DFT results

Within DFT-r2SCAN, a Ga atom (bonded to 5 O; 2.65 Å from the defect) at interstitial H (charge -1; as a hydroxyl; nearest metals In at 2.5 Å, Ga at 2.6 Å, In at 2.8 Å, In at 2.8 Å and Zn at 2.9 Å) in InGaZnO₄ in a low-density amorphous state at 5.53 g/cm³ (remark: not checked against measurements; a learned potential made the glass; it may ionize in a larger cell; metals trap two of the electrons, and in HSE06 such forms are almost never as stable as charge +1; without the cell's charged background, about 0.2 eV higher per unit of positive charge; with the core hole its sign may differ) is found to have a Ga 1s BE shift (initial state only) vs. mean Ga BE of the defect-free film of 0.01 eV and a ΔEB(Ga 1s, initial state) with respect to the same site in the defect-free cell of 0.17 eV.

Within ωB97M-V//r2SCAN+rVV10, the reaction O-WF5* + AlHMe2 → O-WHF4* + AlMe2F (ligand swap with a co-reactant; following O-H* + WF6 → O-WF5* + HF; the grafted W is bonded to one O of the surface) on α-cristobalite SiO2(101) with 4.9 single silanols per nm² (1.63 nm² cell) (remark: not checked against measurements) is found to have a transition-state energy relative to the adsorbed state of 0.66 eV, a transition-state energy relative to the separated reactants of -0.65 eV, a reverse activation barrier measured from the adsorbed final state of 1.38 eV and an overall energy barrier including desorption (largest rise from any state to a later one) of 1.59 eV.